Computed values

formula, symmetry, case, functional, remark, formation energy [eV]
WSSe, Pnnm, "neutral W vacancy, 24-atom cell, from the pure elements", HSE06+D3(BJ), doubtful: it includes the strain energy of another functional's geometry, 6.03
NaO2Br, P21/c, "neutral O vacancy (4-fold site), 32-atom cell, from the pure elements", GGA-PBEsol, -, 0.29
Y5S6, C2/m, "neutral H interstitial, 33-atom cell, S-rich", SOGGA, doubtful: it includes the strain energy of another functional's geometry, 0.18
Sn₇SiGe₈, "Cm, monoclinic", "V_Ge⁰ center (site 8 of 8), 48 atoms per supercell, pure elements as reference", MACE-MPA-0 (machine-learned potential), doubtful: a label or description may not fit the structure that was computed, 0.03
Hf₃ZrSb₂As₂, "P3m1, trigonal", "V_Hf⁰ center (site 3 of 3), 32 atoms per supercell, pure elements as reference", HSE06, doubtful: it includes the strain energy of another functional's geometry, 2.38
NaLi₂InF₆, "R3, rhombohedral", "Li_Na⁰ center, 40 atoms per supercell, pure elements as reference", r²SCAN, -, -0.08
BaMo₂F₈, "Immm, orthorhombic", "Cuᵢ⁰ center, 33 atoms per supercell, pure elements as reference", HSE06, not the ground state, 3.05
TaNb₂Fe₈Al, "P3m1, trigonal", "V_Nb⁰ center (next to 1 Al, 12 Fe and 3 Ta), 36 atoms per supercell, pure elements as reference", r²SCAN, -, 3.24